{"formula": "K2Pb(BO3)2", "sg": "R-3m", "xc": "r2SCAN", "in-plane (ab) electron effective mass [m0]": 0.30, "c-axis electron effective mass [m0]": 0.81}
{"formula": "C6H9BBr3P", "sg": "P2_1/c, No. 14", "xc": "r²SCAN+rVV10", "effective mass mn* for electrons 11° away from the a axis [m0]": 2.4, "me* (11° from c*) [m0]": 8.4, "me*[010] [m0]": 12}